Calculated properties

reduced-density amorphous InGaZnO4 (ρ = 4.75 g cm⁻³), O atom (bonded to 3 In and 1 Ga; 3.16 Å from the defect) at interstitial H (charge -1; as a hydroxyl; nearest metals In at 2.5 Å, Zn at 2.6 Å, In at 2.8 Å, Zn at 2.8 Å and Zn at 2.8 Å)
functional: DFT (r2SCAN)
remark: such values missed their lab check; a learned potential made the glass; metals trap two of the electrons, and in HSE06 such forms are almost never as stable as charge +1; includes a lasting rearrangement of the glass
nuclear quadrupole coupling constant C_Q of ¹⁷O: 3.40 MHz
asymmetry parameter η of the electric field gradient tensor: 0.36